Q: What does r2SCAN give for an O vacancy in the interface region of nitrided SiO$_2$ on Si(001) (0.9 Å into the Si from interface 1, at a site bonded to 2 Si) (remark: one site in one model; one charge is only metastable; the same calculation in HSE06 missed its lab check)?
A: The defect level (0/-1) above E$_V$ of silicon is 2.62 eV, the defect level (0/-2) above E$_V$ of silicon is 1.92 eV and the defect level (-1/-2) above E$_V$ of silicon is 1.22 eV.

Q: What does HISS give for an O vacancy near the interface of HfO2/SiO2 on Si(001) (model 2) (0.6 Å into the amorphous SiO2 from interface 3, the second interface of SiO2 with HfO2, at a site bonded to 1 Hf + 1 Si) (remark: one site in one model; a metastable level in HSE06; a nearby site is lower; a lower state of another sort isn't counted; the same calculation in HSE06 missed its lab check)?
A: The defect level (+2/+1) above E$_V$ of silicon is 0.07 eV.

Task: estimate the HSE06 result for a Si vacancy near the interface of Si4O5N2 on Si(001) (0.6 Å into the Si from interface 2, at a site bonded to 2 O + 2 Si) (remark: one site in one model; one charge is only metastable; includes a wider rearrangement of the stack; the carrier is trapped on other atoms nearby; its rebonding leaves an atom further out short of a bond; this method missed its lab check).
Answer: defect level (+2/+1) above E$_V$ of silicon -0.09 eV, E$_{CBM}$(Si) − ε(+2/+1) 1.21 eV, +2/+1 trap level above the valence band edge of amorphous Si$_4$O$_5$N$_2$ 2.12 eV and separation between the amorphous Si$_4$O$_5$N$_2$ conduction-band edge and the +2/+1 trap level, E$_C$ − E$_t$ 3.88 eV